{"formula": "monoclinic ZrO2", "sg": "P21/c", "case": "Nb on Zr's site next to interstitial O, charge 0, spin 1/2, about C1 symmetry, nucleus: Zr with 8 O at 2.05 to 2.38 Å, 2.19 Å from the atom with the most spin", "xc": "r2SCAN on HSE06 geometries", "remark": "this charge is never the stable one; the isotropic part lacks core polarization; in a test radical the isotropic part was over 25% off the all-electron value", "axial ⁹¹Zr hyperfine coupling b (A∥ = a + 2b) [MHz]": 0.48}
{"formula": "ordered Hf0.5Zr0.5O2", "sg": "Pc, #7", "case": "hafnium-site lanthanum adjacent to hafnium-site tantalum (La_Hf–Ta_Hf), polar orthorhombic phase, Hf and Zr in alternate (001) planes, charge +1, spin 1/2, about C1 symmetry, nucleus: Zr with 7 O at 2.03 to 2.29 Å, 4.03 Å from the atom with the most spin", "xc": "DD-PBE0 on HSE06 geometries", "remark": "a lower, rearranged state exists; the isotropic part lacks core polarization", "axial ⁹¹Zr hyperfine coupling b (A∥ = a + 2b) [MHz]": -5.48}